Q: What does DFT (r2SCAN) give for the neutral Vac_N defect (site 1 of 3) in SrCa2WN4 (Pmn21, #31) (periodic cell with 32 atoms)?
A: The largest displacement of a host atom is 0.357 Å.

Task: estimate the DFT (PBEsol) result for the neutral Vac_In defect (site 4 of 5) in In12SnBi3 (P4/mmm, #123) (periodic cell with 32 atoms) (remark: doubtful).
Answer: density of states within about 0.4 eV of the Fermi energy 0.447 states/eV per atom

Q: What does hybrid DFT (HSE06) give for T2-Ta5B2Si (I4/mcm, #140)?
A: The density of states within about 0.4 eV of the Fermi energy is 0.248 states/eV per atom.

Task: estimate the SG4 result for the neutral Vac_As defect (next to 4 Pd, 2 Ti and 2 Zr) in HfZrTiPd4As4 (P1, #1) (33 atoms per supercell, pure elements as reference) (remark: doubtful: it includes the strain energy of another functional's geometry).
Answer: defect formation enthalpy ΔHf 3.41 eV

Task: estimate the hybrid DFT (HSE06) result for the (001) surface of ScCr2Te4 (C2/m) (18.4 Å film).
Answer: maximum local spin moment 3.715 μB

Q: What does PBEsol+DMFT give for Mn2Ni2PdCu (I4/mmm, #139)?
A: The calculated electronic band gap is 0.00 eV.

Q: What does WC give for the Al_Zn defect in Cu2ZnSnO4 (C2/m, #12) (sublattice concentration 1/4)?
A: The calculated largest Eg near the Fermi energy is 0.213 eV and the calculated HOMO-LUMO gap is 0.000 eV.

Q: What does DFT (PBEsol) give for the neutral O_i defect in Sc2InHf2N5 (C2/m, #12) (periodic cell with 30 atoms)?
A: The density of states within about 0.4 eV of the Fermi energy is 0.192 states/eV per atom.

Task: estimate the DFT (LDA) result for FeIn2Se4 (I-42m, #121).
Answer: density of states within about 0.2 eV of the Fermi energy 0.518 states/eV per atom, degree of spin polarisation around EF -99.64 % and maximum local spin moment 3.398 μB

Q: What does TASK give for a Mg2Y3Au3In(010) slab (Amm2, #38) (19.5 Å thick)?
A: The work function is 3.17 eV.

Q: What does DFT (r2SCAN) give for a thin film exposing the (100) face of VCo4Ga3 (~8 Å slab cut parallel to {110} of the cubic parent structure, with Ir occupying the outermost Co sites)?
A: The density of states within about 0.2 eV of the Fermi energy is 0.461 states/eV per atom.

Task: estimate the HISS result for a thin film exposing the (110) face of CrMnAl2 (roughly 10 angstroms thick).
Answer: density of states within about 0.2 eV of the Fermi energy 0.211 states/eV per atom